Simulation summary

At the r2SCAN ΔSCF on r2SCAN+rVV10 geometries level, a surface W atom (bonded to H and 10 W, and to 2 C of the adsorbate; 0.1 Å above the adsorbate-free surface's top heavy atom) beside reacted ZnEt2 (split into C2H5Zn (on W) and C2H5 (on W)) on clean W(110) (θ = 0.88 nm⁻²) (remark: its lab check passed, but had no case like this; other products may be lower) shows a W 4f7/2 core-level binding energy (CLBE, Fermi-level reference, aligned to one measured peak) of 31.35 eV, a binding energy offset of the tungsten 4f7/2 photoemission peak from the substrate's own peak of -0.04 eV, an initial-state term of ΔEB(W 4f7/2) relative to the substrate line of 0.00 eV and a W 4f7/2 core-level shift from the substrate line (final-state part only) of -0.04 eV.